{"compound": "BaPb3SSe3", "space_group": "I4/mmm, No. 139", "method": "r2SCAN", "electron effective mass [electron masses]": 0.20}
{"compound": "SSeSn", "space_group": "P6_3mc, No. 186", "system": "2D form, thickness of 4 layers", "method": "r2SCAN+D3(BJ)", "electron effective mass [electron masses]": 0.33}
{"compound": "barium strontium calcium oxide (Ba3Sr2CaO6)", "space_group": "P-62m, No. 189", "method": "PBEsol", "electron effective mass [electron masses]": 0.63}
{"compound": "barium strontium niobium oxide (Ba2Sr3Nb4O15)", "space_group": "P3m1, No. 156", "method": "r2SCAN", "electron effective mass [electron masses]": 0.90}
{"compound": "GaAl4P2Sb2As", "space_group": "C2", "method": "PBEsol", "electron effective mass [electron masses]": 0.19}
{"compound": "W2VReTe8", "space_group": "Imm2", "method": "rev-vdW-DF2", "electron effective mass [electron masses]": 0.92}
{"compound": "Cd4SSe2Te", "space_group": "Cm, No. 8", "method": "r2SCAN", "electron effective mass [electron masses]": 0.10}
{"compound": "BiSbSe3", "space_group": "Pmn2_1, No. 31", "system": "2D form, thickness 1 layer", "method": "r2SCAN+D3(BJ)", "electron effective mass [electron masses]": 0.16}